First-principles data

anatase TiO2, vanadium incorporated on the titanium sublattice, charge 0, spin 1/2, about Cs symmetry, nucleus: Ti with 6 O at 1.90 to 1.99 Å, 3.77 Å from the atom with the most spin, mean of 2 alike / r2SCAN on HSE06 geometries (remark: hardly checked against measurements for such a metal; in a test radical the isotropic part was over 25% off the all-electron value) / A_iso(⁴⁷Ti): -0.63 MHz / dipolar hyperfine constant T for ⁴⁷Ti (A∥ = a_iso + 2T): -0.30 MHz
antiferrodistortive SrTiO3, silver incorporated on the titanium sublattice (AgTi), charge -2, spin 1/2, about Ci symmetry, nucleus: Ti with 6 O at 1.80 to 2.02 Å, 3.89 Å from the atom with the most spin, mean of 2 alike / PBEsol on HSE06 geometries (remark: hardly checked against measurements for such a metal; some of the distortion may be the host's own) / A_iso(⁴⁷Ti): -3.49 MHz / dipolar hyperfine constant T for ⁴⁷Ti (A∥ = a_iso + 2T): -1.09 MHz